- SiC (space group P63mc), N on Si's site at the Si core of the Frank partial of vacancy type, 4H polytype, Burgers vector 1/4[0001], line along ⟨11-20⟩, fault plane (0001), lowest core structure found, one defect per 12.3 Å of line: r²SCAN (remark: this method missed its lab check in Si; the core shifts or is rebuilt, so it depends on the defects' spacing) dislocation binding energy of the defect with charge +1, positive if attractive 5.71 eV, dislocation binding energy of the defect with charge 0, positive if attractive 5.81 eV